First-principles data

Ga4Ag4Ba3 (Immm)
functional: r²SCAN
width of the energy range where the principal components of Re ε differ in sign: 0.00 eV
mean interband ε″ (800–2500 nm): 41

Ni6CuGa5 (Cmmm)
functional: r²SCAN
width of the energy range where the principal components of Re ε differ in sign: 0.00 eV
mean interband ε″ (800–2500 nm): 9.4

GaZnCa2 (P4/mmm)
functional: r²SCAN
width of the energy range where the principal components of Re ε differ in sign: 0.00 eV
mean interband ε″ (800–2500 nm): 27

ZnMg11La (C2/m)
functional: r²SCAN
width of the energy range where the principal components of Re ε differ in sign: 0.00 eV
mean interband ε″ (800–2500 nm): 62

Bi3Ni (P21/m)
functional: r²SCAN+rVV10
width of the energy range where the principal components of Re ε differ in sign: 0.00 eV
mean interband ε″ (800–2500 nm): 46

ErNi2Al3 (P6/mmm)
functional: r²SCAN
width of the energy range where the principal components of Re ε differ in sign: 0.00 eV
mean interband ε″ (800–2500 nm): 40

Ca2PdZn16 (R3m)
functional: r²SCAN
width of the energy range where the principal components of Re ε differ in sign: 0.00 eV
mean interband ε″ (800–2500 nm): 63

ZnCuIr2 (C2/m)
functional: r²SCAN
width of the energy range where the principal components of Re ε differ in sign: 0.00 eV
mean interband ε″ (800–2500 nm): 37

Sr2Pd3Si2 (C2/m)
functional: r²SCAN
width of the energy range where the principal components of Re ε differ in sign: 0.14 eV
mean interband ε″ (800–2500 nm): 29

Sc5Ni2Si (I4/mcm)
functional: r²SCAN
width of the energy range where the principal components of Re ε differ in sign: 0.00 eV
mean interband ε″ (800–2500 nm): 39

Ga2Cu2PtNi2 (C2/m)
functional: r²SCAN
width of the energy range where the principal components of Re ε differ in sign: 0.00 eV
mean interband ε″ (800–2500 nm): 32

ZrTi2Ta (P4/mmm)
functional: r²SCAN
width of the energy range where the principal components of Re ε differ in sign: 0.00 eV
mean interband ε″ (800–2500 nm): 46